At the r²SCAN+rVV10 level, a CaMnO3 (010) [Pnma]/Gd2Ti2O7 (100) [Fd-3m] junction shows an ideal work of separation of 1.77 J/m2, a smallest cross-interface atomic separation of 1.78 Å and an interface dipole Δ of 0.343 eV.
At the r2SCAN level, Ni2Si deposited on BeTe (001) shows an interfacial energy of 1.72 J/m2.